Calculated properties

Q: What does LDA give for a (101)-oriented TiO₂/GeO₂ superlattice in the rutile structure (repeated bilayer of 1 and 3 cation planes, free of stress, P21/c structure, ideal rutile basis, constant-strain monodomain values at 0 K) (remark: the same calculation in r2SCAN+rVV10 missed its lab check; undoped rutile TiO2 comes out much too soft)?
A: The permittivity between fields of ±1 MV/cm (normal to the layers) is 18.7, the polarization induced by 1 MV/cm (normal to the layers) is 1.57 μC/cm² and the energy density stored at 1 MV/cm (normal to the layers) is 0.78 J/cm³.

Task: estimate the GGA-PBEsol result for Bi–K co-substituted BaZrO₃ perovskite, 1 Bi + 1 K on Ba sites in a 8-f.u. cell (lowest-energy config. found, stress = 0, SG Pm, pseudocubic a ≤ b ≤ c, single domain, 0 K, const. strain) (remark: not checked against measurements; the cell is polar, so this may be a frozen ferroelectric's response).
Answer: permittivity between fields of ±1 MV/cm (along a) 45.7, polarization induced by 1 MV/cm (along a) 3.95 μC/cm² and energy density stored at 1 MV/cm (along a) 1.98 J/cm³

Q: What does r2SCAN+rVV10 with PBEsol's Born charges and ε∞ give for perovskite BaTiO₃ with 1 Ba replaced by La and 1 Ti by Sc in a supercell of 8 formula units (monodomain at 0 K and constant strain, one unstressed quasi-random configuration, SG R3m, pseudocubic lattice parameters a ≤ b ≤ c) (remark: this method missed its lab check; the cell is polar, so this may be a frozen ferroelectric's response)?
A: The permittivity between fields of ±1 MV/cm (along c) is 57.2, the polarization induced by 1 MV/cm (along c, in the stiffer sense) is 4.11 μC/cm², the energy density stored at 1 MV/cm (along c, in the stiffer sense) is 1.97 J/cm³, the polarization induced by 1 MV/cm (along c, in the softer sense) is 5.85 μC/cm² and the energy density stored at 1 MV/cm (along c, in the softer sense) is 3.20 J/cm³.

Task: estimate the r2SCAN+rVV10 with PBEsol's Born charges and ε∞ result for KTaO₃ with the perovskite structure ((111)-oriented film, biaxial strain +2%, space group Cm (No. 8), pc axes with a ≤ b ≤ c, single domain, 0 K, strain-clamped) (remark: this method missed its lab check; functionals disagree on how polar it is; seems to include a switch that may be irreversible; the cell is polar, so this may be a frozen ferroelectric's response; the soft mode is very sensitive to the pseudopotentials).
Answer: permittivity between fields of ±1 MV/cm (normal to the film) 249, polarization induced by 1 MV/cm (normal to the film, in the stiffer sense) 19.37 μC/cm² and energy density stored at 1 MV/cm (normal to the film, in the stiffer sense) 7.70 J/cm³

Task: estimate the GGA-PBEsol result for anatase TiO2 with 2 In for Ti and 1 W for Ti in 16 formula units (lowest arrangement found, stress-free, space group C2, the ideal anatase cell's axes a ≤ b, single domain at 0 K and fixed strain) (remark: the same calculation in r2SCAN+rVV10 missed its lab check; seems to include a switch that may be irreversible; the cell is polar, so this may be a frozen ferroelectric's response).
Answer: permittivity between fields of ±1 MV/cm (along b) 84.2, polarization induced by 1 MV/cm (along b, in the stiffer sense) 4.57 μC/cm², energy density stored at 1 MV/cm (along b, in the stiffer sense) 2.25 J/cm³, polarization induced by 1 MV/cm (along b, in the softer sense) 10.16 μC/cm² and energy density stored at 1 MV/cm (along b, in the softer sense) 2.42 J/cm³

Q: What does GGA-PBEsol give for Ruddlesden-Popper Sr5Ti4O13 with 4 Pb for Sr in 2 formula units (lowest arrangement found, stress-free, space group P-1, the ideal Ruddlesden-Popper cell's axes a ≤ b, single domain at 0 K and fixed strain) (remark: the same calculation in r2SCAN+rVV10 missed its lab check)?
A: The permittivity between fields of ±1 MV/cm (along a) is 149, the polarization induced by 1 MV/cm (along a) is 13.14 μC/cm² and the energy density stored at 1 MV/cm (along a) is 5.20 J/cm³.

Q: What does r2SCAN+rVV10 with PBEsol's Born charges and ε∞ give for gadolinium-doped TiO₂ anatase with interstitial hydrogen (1 Gd in place of Ti and 1 H_int in 16 formula units) (lowest-energy configuration found, zero stress, SG Pm, ideal anatase axes a ≤ b, single-domain, 0 K, strain held fixed) (remark: this method missed its lab check; functionals disagree on whether it's polar)?
A: The permittivity between fields of ±1 MV/cm (along a) is 53.8, the polarization induced by 1 MV/cm (along a) is 4.67 μC/cm² and the energy density stored at 1 MV/cm (along a) is 2.31 J/cm³.

Task: estimate the GGA-PBEsol result for an anatase-phase TiO₂/GeO₂ superlattice with (001) interfaces ((2,1) stacking, σ = 0, space group C2/c, a ≤ b in the ideal anatase cell, single domain, 0 K, clamped (fixed-strain) response) (remark: the same calculation in r2SCAN+rVV10 missed its lab check).
Answer: permittivity between fields of ±1 MV/cm (normal to the layers) 15.9, polarization induced by 1 MV/cm (normal to the layers) 1.32 μC/cm² and energy density stored at 1 MV/cm (normal to the layers) 0.66 J/cm³